CsAlSi (space group P-6m2)
functional: GGA-PBEsol
lowest q = 0 optical phonon frequency ν_opt (minus sign if imaginary): 70.79 cm^-1

chalcopyrite ZnGeP2 (space group I-42d), +3.6% biaxial strain parallel to (001)
functional: GW (G₀W₀@r2SCAN)
computed VBM–CBM gap: 1.5 eV
observed: unstrained ZnGeP2 (chalcopyrite, I-42d): band gap = 2.2 eV (0 K, direct)

Sc3N2 (space group P-3m1)
functional: PET-OMat-S (machine-learned potential)
formation energy per atom: -1.6 eV/atom

Rh2InSn (space group P4/mmm)
functional: LAK
average volume per atom: 18 Å³/atom

BiSb3Te6 (space group R3m)
functional: r2SCAN+rVV10
lattice parameter a: 4.312 Å
unit-cell edge length c: 62.08 Å
density: 6.676 g/cm^3
average nearest-neighbor distance: 3.047 Å

MgAl2GeN4 (space group I-4)
functional: PET-MAD-S 1.6 (machine-learned potential)
lowest q = 0 optical phonon frequency ν_opt (minus sign if imaginary): 284.9 cm^-1

AgAuCuSbTe4 (space group P222)
functional: r²SCAN
remark: without LO-TO splitting
highest Γ-point phonon frequency: 151 cm^-1

HgHfCl6 (space group R-3), uniaxial [0001] strain of +4.5%
functional: r²SCAN
mean lateral strain ε_lat: -1.424 %

NiC2N2SeS (space group Cm), uniaxial [010] strain of +3%
functional: HSE
largest single-site spin moment (m_max): 1.558 Bohr magnetons

ZrRuPdGa (space group F-43m), lattice parameters set to ZrRuCoGa values
functional: HISS
mean density of states in a window of roughly ±0.2 eV centred on EF: 0.511 states/eV per atom
avg. Fermi velocity vF: 5.190 10⁵ m/s

Ca2SnSe2S2 (space group Pbam)
functional: GGA-PBEsol
G_VRH: 28.81 GPa
Young's modulus (Voigt–Reuss–Hill average): 73.14 GPa
Γ-point frequency of the computational cell's topmost phonon branch: 291.1 cm^-1
energy relative to the composition-weighted average of Ca2SnS4 and Ca2SnSe4 in their Pbam forms: -22.77 meV atom⁻¹
VRH Poisson's ratio: 0.269
polycrystalline longitudinal sound velocity: 4.665 km s⁻¹

ZnLa2 (space group P4/mmm)
functional: r²SCAN
average volume per atom: 30 Å³/atom